Computed values

infinite-layer YNiO2 (space group P4/mmm)
functional: optPBE-vdW
near-Fermi-level density of states (DOS, window half-width ≈ 0.2 eV): 0.335 states/eV per atom
Fermi-surface average of vF: 4.670 10⁵ m/s
spin polarization around the Fermi energy: -10.41 %

AsTe (space group Fm-3m), +1.2% shear strain between [001] and [110]
functional: DFT (LDA)
near-Fermi-level density of states (DOS, window half-width ≈ 0.2 eV): 0.495 states/eV per atom
Fermi-surface average of vF: 15.76 10⁵ m/s

WSnS2Se2 (space group P-3m1)
functional: rev-vdW-DF2+SOC
near-Fermi-level density of states (DOS, window half-width ≈ 0.2 eV): 0.263 states/eV per atom

MnGa2Al6 (space group P-62m), -2% uniaxial strain along [0001]
functional: r²SCAN+rVV10
near-Fermi-level density of states (DOS, window half-width ≈ 0.2 eV): 0.271 states/eV per atom
strain energy: 2.457 meV atom⁻¹
applied uniaxial stress (σ > 0 for tension): -2.599 GPa

Ag4Co (space group Ibam), -0.75% uniaxial strain along [100]
functional: DFT-PBEsol
near-Fermi-level density of states (DOS, window half-width ≈ 0.2 eV): 0.722 states/eV per atom
spin polarization around the Fermi energy: -58.53 %
largest local spin magnetic moment μ_spin: 1.655 μ_B
strain energy: 0.127 meV atom⁻¹
applied uniaxial stress (σ > 0 for tension): -0.372 GPa

CoNi7 (space group P-6m2)
functional: DFT-r2SCAN
near-Fermi-level density of states (DOS, window half-width ≈ 0.2 eV): 1.487 states/eV per atom
spin polarization around the Fermi energy: -81.58 %
largest local spin magnetic moment μ_spin: 2.055 μ_B
orbital moment of the most magnetic element: 0.087 μ_B

MnHg3Se4 (space group P-43m), +0.5% biaxial strain in the (111) plane
functional: AM05+SOC
near-Fermi-level density of states (DOS, window half-width ≈ 0.2 eV): 0.051 states/eV per atom
largest local spin magnetic moment μ_spin: 4.135 μ_B
largest magnitude of the atomic orbital moment μL: 0.013 μ_B

RhNi7 (space group Fm-3m), -2.4% biaxial strain in the (001) plane
functional: v2-sregTM
near-Fermi-level density of states (DOS, window half-width ≈ 0.2 eV): 1.327 states/eV per atom
spin polarization around the Fermi energy: -66.97 %
largest local spin magnetic moment μ_spin: 0.807 μ_B

CoPt6Ni (space group P4/mmm)
functional: DFT (LDA)
near-Fermi-level density of states (DOS, window half-width ≈ 0.2 eV): 1.345 states/eV per atom
spin polarization around the Fermi energy: -30.27 %
largest local spin magnetic moment μ_spin: 1.905 μ_B
magnetocrystalline anisotropy energy (MAE, easy axis positive): 0.023 meV atom⁻¹
volumetric magnetocrystalline anisotropy Kmc (positive for easy axis, negative for easy plane): 0.272 MJ/m³
orbital moment of the most magnetic element: -0.023 μ_B

NiAs-type ScTe (space group P63/mmc), -2.4% uniaxial strain along [11-20]
functional: DFT (LDA)
near-Fermi-level density of states (DOS, window half-width ≈ 0.2 eV): 0.869 states/eV per atom
Fermi-surface average of vF: 2.876 10⁵ m/s

W2PtAl3 (space group R-3m), on the lattice of Ta2PtAl3
functional: PBEsol+SOC
near-Fermi-level density of states (DOS, window half-width ≈ 0.2 eV): 0.520 states/eV per atom

CoSnO3 (space group R-3), -3% uniaxial strain along [0001]
functional: DFT-PBEsol
near-Fermi-level density of states (DOS, window half-width ≈ 0.2 eV): 0.680 states/eV per atom
spin polarization around the Fermi energy: -99.19 %
largest local spin magnetic moment μ_spin: 2.568 μ_B
strain energy: 3.920 meV atom⁻¹
applied uniaxial stress (σ > 0 for tension): -3.906 GPa

Ta3CoNi2Si3 (space group P3m1)
functional: DFT-PBEsol
near-Fermi-level density of states (DOS, window half-width ≈ 0.2 eV): 0.570 states/eV per atom

CaIrPb2 (space group Cmcm), +1% biaxial strain in the (001) plane
functional: HSEsol
near-Fermi-level density of states (DOS, window half-width ≈ 0.2 eV): 0.394 states/eV per atom
strain energy: 1.113 meV atom⁻¹
average in-plane stress (tensile positive): 0.883 GPa

RuAl2 (space group Fm-3m)
functional: LDA (VWN)
near-Fermi-level density of states (DOS, window half-width ≈ 0.2 eV): 0.413 states/eV per atom
Fermi-surface average of vF: 7.578 10⁵ m/s

Ti6Sn2As (space group P-62m)
functional: DFT-HSE06
near-Fermi-level density of states (DOS, window half-width ≈ 0.2 eV): 0.335 states/eV per atom

Sc4RuCo (space group P4/mmm), +1.5% biaxial strain in the (001) plane
functional: mTASK
near-Fermi-level density of states (DOS, window half-width ≈ 0.2 eV): 0.278 states/eV per atom
spin polarization around the Fermi energy: 80.83 %
largest local spin magnetic moment μ_spin: 1.490 μ_B

Y2FeAu (space group P4/mmm), +0.75% biaxial strain in the (001) plane
functional: DFT-HSE06
near-Fermi-level density of states (DOS, window half-width ≈ 0.2 eV): 0.434 states/eV per atom
spin polarization around the Fermi energy: 23.12 %

TiGe (space group Cmmm), on the lattice of TiSi
functional: DFT (LDA)
near-Fermi-level density of states (DOS, window half-width ≈ 0.2 eV): 0.523 states/eV per atom

NbIrGa5 (space group P4/mmm), at 5 GPa
functional: DFT (LDA)
near-Fermi-level density of states (DOS, window half-width ≈ 0.2 eV): 0.454 states/eV per atom

PtRhNiAl3 (space group P4mm), +2.4% uniaxial strain along [110], other dimensions held
functional: DFT-HSE06
near-Fermi-level density of states (DOS, window half-width ≈ 0.2 eV): 0.247 states/eV per atom
strain energy: 6.981 meV atom⁻¹
applied uniaxial stress (σ > 0 for tension): 6.919 GPa

MoWIr4Si2 (space group P4/mmm)
functional: DFT-r2SCAN
near-Fermi-level density of states (DOS, window half-width ≈ 0.2 eV): 0.372 states/eV per atom

RhSn (space group P213), at 4.5 GPa
functional: DFT (LDA)
near-Fermi-level density of states (DOS, window half-width ≈ 0.2 eV): 0.281 states/eV per atom

Nb3SnC (space group Cmcm)
functional: DFT-PBEsol
near-Fermi-level density of states (DOS, window half-width ≈ 0.2 eV): 0.640 states/eV per atom